Simulation summary

PBEsol on HSE06 geometries predicts that Na on Al's site in wurtzite AlN (P63mc) (charge 0, spin 1, about Cs symmetry, nucleus: N with 3 Al at 1.81 to 1.82 Å and 1 Na at 2.15 Å, 3.6 Å from the atom with the most spin) has an isotropic ¹⁴N hfcc of 1.34 MHz, a nitrogen-14 anisotropic hyperfine parameter (A∥ − a)/2 of 3.31 MHz, a ¹⁴N quadrupole coupling constant e²qQ/h of 0.42 MHz and an atomic spin population (Voronoi partitioning) of 0.149 electrons.

PBEsol on HSE06 geometries predicts that a Fe_B center in cubic BN (charge -1, spin 2, about D2d symmetry, nucleus: N with 4 B at 1.54 to 1.57 Å, 3.98 Å from the atom with the most spin, mean of 4 alike) (remark: not a gapped ground state in this method) has an isotropic ¹⁴N hfcc of 1.37 MHz, a nitrogen-14 anisotropic hyperfine parameter (A∥ − a)/2 of 0.21 MHz, a ¹⁴N quadrupole coupling constant e²qQ/h of -0.44 MHz and an atomic spin population (Voronoi partitioning) of 0.011 electrons.

HSE gives the Mn_Ga-F_i associate in wurtzite GaN (charge 0, spin 3/2, about Cs symmetry, nucleus: N with 3 Ga at 1.93 to 2.05 Å and 1 Mn at 1.97 Å, 1.97 Å from the atom with the most spin, mean of 2 alike) an isotropic ¹⁴N hfcc of -2.34 MHz, a nitrogen-14 anisotropic hyperfine parameter (A∥ − a)/2 of -3.11 MHz, a ¹⁴N quadrupole coupling constant e²qQ/h of 2.03 MHz, a η of 0.58, an atomic spin population (Voronoi partitioning) of -0.153 electrons and a l = 0 projected spin population in the atom's PAW sphere of -0.005 electrons.

DD-PBE0 on HSE06 geometries predicts that interstitial Rh in β-Si3N4 (P63/m) (charge +2, spin 1/2, about Ci symmetry, nucleus: N with 3 Si at 1.78 to 1.80 Å and 1 Rh at 2.29 Å, 2.29 Å from the atom with the most spin, mean of 2 alike, the higher in isotropic coupling's size of 2 such) has an isotropic ¹⁴N hfcc of 3.30 MHz, a nitrogen-14 anisotropic hyperfine parameter (A∥ − a)/2 of 0.52 MHz, a ¹⁴N quadrupole coupling constant e²qQ/h of 0.66 MHz and an atomic spin population (Voronoi partitioning) of 0.003 electrons.

PBEsol on HSE06 geometries gives the N_O-N_O associate in sinoite (Si2N2O) (charge +1, spin 1/2, about Cs symmetry, nucleus: N with 3 Si at 1.71 to 1.74 Å, 3.66 Å from the atom with the most spin, mean of 2 alike) an isotropic ¹⁴N hfcc of 3.49 MHz, a nitrogen-14 anisotropic hyperfine parameter (A∥ − a)/2 of 0.85 MHz, a ¹⁴N quadrupole coupling constant e²qQ/h of -2.02 MHz and an atomic spin population (Voronoi partitioning) of 0.016 electrons.